Computed values

We ran PBEsol on HSE06 geometries on Si on Ga's site next to a vacancy of Ga in wurtzite GaN in P63mc (charge +1, spin 3/2, about C1 symmetry, nucleus: Ga with 4 N at 1.93 to 1.94 Å, 3.89 Å from the atom with the most spin, mean of 2 alike) (remark: a state with opposed spins is lower; the ground state is unsure) and found that its quadrupole coupling eQVzz/h of ⁶⁹Ga is 10.1 MHz and its net spin on the atom (in its Voronoi cell) is -0.001 electrons.

When a Na-for-Ga substitution in monoclinic gallium(III) oxide (charge -1, spin 1/2, on the Ga site with 6 O at a mean 2.00 Å, about C1 symmetry, nucleus: Ga with 6 O at 1.94 to 2.05 Å, 2.05 Å from the atom with the most spin) is calculated with r2SCAN on HSE06 geometries, the quadrupole coupling eQVzz/h of ⁶⁹Ga is 15.5 MHz and the net spin on the atom (in its Voronoi cell) is -0.006 electrons.